Computed values

crystal; symmetry; system; functional; remark; ²⁹Si A-tensor principal component of least magnitude [MHz]; intermediate-magnitude principal value of the ²⁹Si hyperfine tensor [MHz]; largest-magnitude principal value of the ²⁹Si hyperfine tensor [MHz]
diamond cubic Si; Fd3̄m; V_{Si}-Al_{Si} pair, charge 0, spin 1/2, about C2h symmetry, nucleus: Si with 4 Si at 2.35 to 2.36 Å, 3.96 Å from the atom with the most spin, mean of 4 alike; HSE; "sensitive to the k-mesh; the isotropic part lacks core polarization"; -4.95; -5.24; -14.1